Calculated properties

Compound  System  Functional  Remark  Segregation energy from a substitutional site in bulk Cu (negative if bound) [eV]
Cu (fcc) sigma-7 (321)[$\bar{1}$11] symmetric tilt grain boundary with Zn solute  one Cu atom replaced by solute per 0.96 nm² of GB, 0.7 Å from the boundary plane  DFT-r2SCAN  this method missed its lab check  -0.06